DFT results

| Crystal | Space group | System | Theory | Remark | Substitution energy [eV] |
|---|---|---|---|---|---|
| A15 Nb3Sn | Pm-3n | Ti substituting for Sn, 1 in 8 | HSE06 | doubtful: it includes the strain energy of another functional's geometry | 0.51 |